Calculated properties

SnSi2Ge3 (space group Imm2), (010) surface, 18.2 Å film, hydrogen-capped
functional: PET-OMat-S (machine-learned potential)
surface formation energy with respect to the bulk and H$_{2}$ molecules: 0.168 J m⁻²

Ge(001) slab, 8.5 Å film with H-terminated surfaces
functional: LDA
surface formation energy with respect to the bulk and H$_{2}$ molecules: 0.266 J m⁻²